Simulation summary

LAK on r2SCAN geometries gives an O atom (bonded to 1 In, 1 Ga and 2 Zn; 3.97 Å from the defect) at an O vacancy holding one H (charge -1; as H on metal; the missing O was bonded to 2 Ga and 1 Zn; nearest metals Zn at 1.6 Å, Ga at 1.8 Å, Ga at 1.9 Å, Zn at 3.2 Å and In at 3.3 Å) in amorphous InGaZnO4 (remark: such values missed their lab check; a learned potential made the glass; it may ionize in a larger cell; metals trap two of the electrons, and in HSE06 such forms are almost never as stable as charge +1) a ¹⁷O QCC (C_Q) of 2.67 MHz.
LAK on r2SCAN geometries predicts that an O atom (bonded to 2 In, 1 Ga and 1 Zn; 3.86 Å from the defect) at an O vacancy holding one H (charge -1; as H on metal; the missing O was bonded to 3 In and 1 Ga; nearest metals Ga at 1.6 Å, In at 2.2 Å, In at 2.4 Å, In at 2.5 Å and Ga at 3.4 Å) in amorphous In-Ga-Zn oxide (In:Ga:Zn = 2:1:2) (remark: such values missed their lab check; a learned potential made the glass; it may ionize in a larger cell; metals trap two of the electrons, and in HSE06 such forms are almost never as stable as charge +1; includes a lasting rearrangement of the glass) has a ¹⁷O QCC (C_Q) of 0.89 MHz.
r²SCAN predicts that an O atom (bonded to 2 In and 1 Ga; 2.77 Å from the defect) at an O vacancy holding one H (charge +1; as H on metal; the missing O was bonded to 1 In and 2 Ga; nearest metals Ga at 1.8 Å, In at 1.9 Å, Ga at 2.2 Å, Ga at 3.6 Å and Ga at 3.7 Å) in amorphous In-Ga-Zn-O (In:Ga:Zn = 1:2:1) (remark: such values missed their lab check; a learned potential made the glass; includes a lasting rearrangement of the glass) has a ¹⁷O QCC (C_Q) of 5.22 MHz and a quadrupole asymmetry parameter η of 0.68.
LAK on r2SCAN geometries gives an O atom (bonded to 1 In and 3 Zn; 2.84 Å from the defect) at interstitial H (charge -1; as H on metal; nearest metals Zn at 1.6 Å, Zn at 1.8 Å, In at 2.2 Å, Zn at 2.6 Å and Zn at 3.4 Å) in non-crystalline In-Zn oxide of metal composition In:Zn = 1:3 (remark: such values missed their lab check; a learned potential made the glass; usually not the lowest form at this charge; includes a lasting rearrangement of the glass) a ¹⁷O QCC (C_Q) of -3.56 MHz.
HSE06 on r2SCAN geometries predicts that an O atom (bonded to 1 In, 1 Ga and 2 Zn at 1.88 to 2.25 Å) in amorphous In-Ga-Zn-O (In:Ga:Zn = 2:1:1) (defect-free, quenched sample 3) (remark: such values missed their lab check; a learned potential made the glass; the sign means little, as η is near 1) has a ¹⁷O QCC (C_Q) of -2.61 MHz.